Simulation summary

compound	symmetry	system	functional	surface energy per unit area [J/m²]
(11-20) trigonal Ba1 Ga2 Ge2 surface	P-3m1	10.8 Å film	MACE-MPA-0 (machine-learned potential)	0.51